First-principles data

With PET-OMAD-S+D3(BJ) (machine-learned potential), we obtain for orthorhombic BeS3TeZn3 (space group Amm2, #38) a volume of 19.2 Å³ per atom. Calculations on Cs2AgSbF6 (space group Fm-3m) with HSE06 hybrid DFT yield a volume of 20.4 Å³ per atom.